DFT results

HfSnZrTiS8 (space group P2/m, No. 10) / DFT-PBE (remark: doubtful: it includes the strain energy of another functional's geometry) / mixing energy relative to Hf2ZrTiS8 and Sn2ZrTiS8 in the P2/m structure -4.495 meV per atom